Calculated properties

HSE06 with spin-orbit coupling gives tetragonal SrBiO2Cl (space group #107) an Eg^dir − Eg (HSE06+SOC) of 0.29 eV and a valley splitting Δv of the valence band edge at the HSE06 level of 8 meV.
HSE06 with spin-orbit coupling gives orthorhombic PbBiO2Br (space group #38) an Eg^dir − Eg (HSE06+SOC) of 0.29 eV and a valley splitting Δv of the valence band edge at the HSE06 level of 66 meV.
HSE06 with spin-orbit coupling gives HTeO2F (space group P212121) an Eg^dir − Eg (HSE06+SOC) of 0.21 eV and a valley splitting Δv of the valence band edge at the HSE06 level of 54 meV.
HSE06 with spin-orbit coupling predicts that trigonal CdGa2Ge2Te2Br2 (space group #164) has an Eg^dir − Eg (HSE06+SOC) of 0.00 eV.
HSE06 with spin-orbit coupling predicts that rhombohedral RbTaO3 (space group #160) has an Eg^dir − Eg (HSE06+SOC) of 0.58 eV and a valley splitting Δv of the valence band edge at the HSE06 level of 0.000 meV.
HSE06 with spin-orbit coupling predicts that PbHg2SeS2 (space group P1) has an Eg^dir − Eg (HSE06+SOC) of 0.60 eV and a valley splitting Δv of the valence band edge at the HSE06 level of 59 meV.
HSE06 with spin-orbit coupling predicts that triclinic Hg3W7As2S12 (space group #1) has an Eg^dir − Eg (HSE06+SOC) of 0.06 eV and a valley splitting Δv of the valence band edge at the HSE06 level of 511 meV.
HSE06 with spin-orbit coupling predicts that tetragonal RbZn2AsTe (space group #107) has an Eg^dir − Eg (HSE06+SOC) of 0.05 eV and a valley splitting Δv of the valence band edge at the HSE06 level of 0.000 meV.
HSE06 with spin-orbit coupling predicts that monoclinic Bi2BrF5 (space group #6) has an Eg^dir − Eg (HSE06+SOC) of 0.10 eV and a valley splitting Δv of the valence band edge at the HSE06 level of 226 meV.
HSE06 with spin-orbit coupling gives tetragonal LuPaO4 (space group #123) an Eg^dir − Eg (HSE06+SOC) of 0.25 eV.
HSE06 with spin-orbit coupling gives α-CdIn2Se4 an Eg^dir − Eg (HSE06+SOC) of 0.00 eV and a valley splitting Δv of the valence band edge at the HSE06 level of 0.000 meV.
HSE06 with spin-orbit coupling predicts that AgSnSeI (space group P3m1) has an Eg^dir − Eg (HSE06+SOC) of 0.40 eV and a valley splitting Δv of the valence band edge at the HSE06 level of 45 meV.
HSE06 with spin-orbit coupling predicts that orthorhombic Al(SeH)Se (space group #28) has an Eg^dir − Eg (HSE06+SOC) of 0.08 eV, an overall proportion of VBM spin polarization along one axis from HSE06 of 100 % and a valley splitting Δv of the valence band edge at the HSE06 level of 0.000 meV.
HSE06 with spin-orbit coupling gives Bi3TeBr7 (space group P3m1) an Eg^dir − Eg (HSE06+SOC) of 0.27 eV and a valley splitting Δv of the valence band edge at the HSE06 level of 160 meV.